{"formula": "Ca4Ti4O11", "sg": "P1", "xc": "r²SCAN+rVV10", "heat of formation [eV per atom]": -3.36}
{"formula": "Y2Co2In", "sg": "Immm", "xc": "r²SCAN", "heat of formation [eV per atom]": -0.25}
{"formula": "B2CS", "sg": "I-42d", "xc": "r²SCAN", "heat of formation [eV per atom]": -0.23}
{"formula": "A15 Ti3Sb", "xc": "r²SCAN", "heat of formation [eV per atom]": -0.44}
{"formula": "Ba4O3", "sg": "R-3m", "xc": "optB88-vdW", "heat of formation [eV per atom]": -2.38}
{"formula": "Y2Fe14Ga3C2", "sg": "C2/m", "xc": "r²SCAN", "heat of formation [eV per atom]": -0.11}
{"formula": "Sr4As3", "sg": "Pbam", "xc": "r²SCAN+rVV10", "heat of formation [eV per atom]": -1.37}
{"formula": "FeTi2O5", "sg": "Cmcm", "xc": "r²SCAN+U", "heat of formation [eV per atom]": -2.86}
{"formula": "LiLa2MoO6", "sg": "P2_1/c", "xc": "r²SCANh", "heat of formation [eV per atom]": -3.03}
{"formula": "GeSiSe3", "sg": "C2/m", "xc": "r²SCAN+D4", "heat of formation [eV per atom]": -0.34}
{"formula": "Ca2In", "sg": "Pnma", "xc": "r²SCAN", "heat of formation [eV per atom]": -0.47}
{"formula": "CaRh4Bi12", "sg": "Im-3", "xc": "r²SCAN", "heat of formation [eV per atom]": -0.26}
{"formula": "Hf2TiO6", "sg": "P4_2/mnm", "xc": "r²SCAN+rVV10", "heat of formation [eV per atom]": -3.65}
{"formula": "Ti4NbC4N", "sg": "C2/m", "xc": "r²SCAN", "heat of formation [eV per atom]": -1.14}
{"formula": "Hf2Al3C4", "sg": "P6_3/mmc", "xc": "PBEsol", "heat of formation [eV per atom]": -0.52}
{"formula": "Cs8Mg4CrO4(SeO4)7·24H2O", "sg": "P1", "xc": "r²SCAN", "heat of formation [eV per atom]": -1.32}
{"formula": "Sc5Pt4Ge6", "sg": "Immm", "xc": "r²SCAN", "heat of formation [eV per atom]": -1.00}
{"formula": "In12NbSb3O28", "sg": "C2/m", "xc": "HSE06", "heat of formation [eV per atom]": -1.60}
{"formula": "Li2Sn2Se3", "sg": "P-1", "xc": "r²SCAN", "heat of formation [eV per atom]": -0.81}
{"formula": "ZrNbSb", "sg": "I4/mmm", "xc": "r²SCAN", "heat of formation [eV per atom]": -0.63}
{"formula": "Ag24CuSb7O32", "sg": "P1", "xc": "r²SCAN", "heat of formation [eV per atom]": -0.70}
{"formula": "Gd2HgO4", "sg": "C2/m", "xc": "r²SCAN", "heat of formation [eV per atom]": -2.81}
{"formula": "Mn3Al4", "sg": "Immm", "xc": "revTPSS", "heat of formation [eV per atom]": -0.24}
{"formula": "ordered Mg0.25Zn0.75Se", "sg": "I-42m", "xc": "r²SCAN+rVV10", "heat of formation [eV per atom]": -0.97}
{"formula": "MoO(PO4)", "sg": "P4/n", "xc": "r²SCAN+U+rVV10", "heat of formation [eV per atom]": -2.24}
{"formula": "Pr3Th5As8", "sg": "R-3m", "xc": "r²SCAN+rVV10", "heat of formation [eV per atom]": -1.69}
{"formula": "ordered Mg0.25Hg0.75S", "sg": "P-43m", "xc": "r²SCAN+rVV10", "heat of formation [eV per atom]": -0.55}
{"formula": "Er3NiGaS7", "sg": "P6_3", "xc": "r²SCAN+rVV10", "heat of formation [eV per atom]": -1.78}
{"formula": "LaMo6Se8", "sg": "R-3", "xc": "r²SCAN", "heat of formation [eV per atom]": -0.89}
{"formula": "TiNbN2", "sg": "P63/mmc", "xc": "r²SCAN", "heat of formation [eV per atom]": -1.60}
{"formula": "Hf3Te2", "sg": "P-3m1", "xc": "optB86b-vdW", "heat of formation [eV per atom]": -0.23}
{"formula": "GaSbTe2", "sg": "R-3m", "xc": "r²SCAN+rVV10", "heat of formation [eV per atom]": -0.13}